r2SCAN+rVV10 run on RbTa2PSe2 (space group P63/mmc) finished: volume per atom = 20.4 Å^3/atom
DFT (PBEsol) run on orthorhombic Al4BaNaO6N (space group Pna2_1) finished: volume per atom = 12.5 Å^3/atom
rev-vdW-DF2 run on rhombohedral BePb6I14 (space group R3), spin polarisation off finished: volume per atom = 41.6 Å^3/atom
r2SCAN meta-GGA run on orthorhombic NiBaSi2 (space group Cmcm) finished: volume per atom = 20.4 Å^3/atom